First-principles data

| formula | space group | case | theory | remark | result |
|---|---|---|---|---|---|
| TlCuO₂ | P6₃/mmc | +1.5% biaxial strain in the (0001) plane | DFT (r2SCAN) | - | strain-induced change in total energy 2.586 meV/atom; avg. in-plane stress (+ = tension) 1.867 GPa |
| ordered HgSe₀.₁₂₅Te₀.₈₇₅ | Pmm2 | -2.4% biaxial strain in the (001) plane | DFT-PBEsol | - | strain-induced change in total energy 4.805 meV/atom; avg. in-plane stress (+ = tension) -0.971 GPa |
| CdHgSSe | P3m1 | -2.4% biaxial strain in the (0001) plane | DFT-PBEsol | - | strain-induced change in total energy 8.668 meV/atom; avg. in-plane stress (+ = tension) -2.082 GPa |
| Fe₄Co₄PtNi | Amm2 | -4.5% uniaxial strain along [001] | DFT-PBEsol | doubtful | strain-induced change in total energy 10.01 meV/atom |
| In₂Al₂NAs₃ | Amm2 | +2.25% shear strain between [100] and [001] | r²SCAN-L | - | strain-induced change in total energy 1.350 meV/atom; tangential stress 0.873 GPa |
| galena (lead sulfide) | Fm3̄m | +1% biaxial strain in the (110) plane, other dimensions held | DFT-PBEsol | - | strain-induced change in total energy 2.206 meV/atom; avg. in-plane stress (+ = tension) 1.357 GPa |
| Au₃Cd | I4/mmm | +1% uniaxial strain along [110] | PET-OMat-S (machine-learned potential) | - | strain-induced change in total energy 0.261 meV/atom; uniaxial stress (tension positive) 0.417 GPa |
| SiCl3 | R-3 | +0.75% shear strain between [1-100] and [11-20] | r²SCAN+D3(BJ) | - | strain-induced change in total energy 0.036 meV/atom; tangential stress 0.050 GPa |
| beta-indium monoselenide | - | +2% biaxial strain in the (0001) plane, other dimensions held | r²SCAN+D3(BJ) | - | strain-induced change in total energy 6.391 meV/atom; avg. in-plane stress (+ = tension) 1.700 GPa |
| KTlO | C2/m | -1.2% uniaxial strain along [010] | PET-OMat-S (machine-learned potential) | - | strain-induced change in total energy 0.432 meV/atom; uniaxial stress (tension positive) -0.485 GPa |
| ordered Ta₁.₅Nb₀.₅O₅ | Cm | +1.6% biaxial strain in the (001) plane | PET-OMat-S+D3(BJ) (machine-learned potential) | - | strain-induced change in total energy 10.40 meV/atom; avg. in-plane stress (+ = tension) 7.264 GPa |
| InAl2 | P-3m1 | -2% biaxial strain in the (0001) plane | WC | doubtful | strain-induced change in total energy 6.082 meV/atom |